First-principles data

Calculations on Be on Al's site next to a vacancy of As in zinc-blende AlAs (F-43m) (charge -1, Cs symmetry, local vibrational mode: the 3rd highest of 3, in a phonon gap) with r²SCAN yield a mode kinetic energy fraction on the defect Be of 0.79 and an angular deviation from ⟨111⟩ of the motion of the beryllium atom in the defect of 0 degrees.
With r²SCAN, we obtain for Ca on Y's site next to N on O's site in cubic Y2O3 (Ia-3) (charge +3, C1 symmetry, local vibrational mode: the 2nd highest of 3, an asymmetric O-N-O stretch) a mode kinetic energy fraction on the defect N of 0.61, a modal KE fraction (O neighbour, 1.39 Å from defect N) of 0.21, a modal KE fraction (O neighbour, 1.36 Å from defect N) of 0.14 and an angular deviation from ⟨110⟩ of the motion of the nitrogen atom in the defect of 13 degrees.
With r²SCAN, we obtain for Ta on Mo's site next to interstitial H in 2H-MoS2 (P63/mmc) (2H polytype, at the measured lattice, charge 0, C2v symmetry, local vibrational mode: the 3rd highest of 4) a mode kinetic energy fraction on the defect H of 0.96 and a polar angle θ of the displacement relative to c (defect H) of 0 degrees.
With r²SCAN, we obtain for C on Si's site next to vanadium (V, which isn't a vacancy) on Si's site in 4H-SiC (P63mc) (4H polytype, charge +1, Cs symmetry, local vibrational mode: the 3rd highest of 6 found about its light atoms, in a phonon gap) (remark: the defect has a further local mode, which wasn't calculated) a modal kinetic energy fraction (one C at 1.68 Å from the defect C) of 0.25, a mode KE fraction on C at 1.67 Å from the defect C (maximum over 2 such atoms) of 0.11, a mode kinetic energy fraction on the defect C of 0.10, a modal kinetic energy fraction (one C at 1.66 Å from the defect C) of 0.09, a fractional contribution of a nearby carbon atom to the kinetic energy of the mode (greater of 2 such contributions) of 0.07 and a fractional contribution to the mode kinetic energy from the lesser contributor of 2 carbon atoms 1.67 Å from the defect's carbon of 0.06.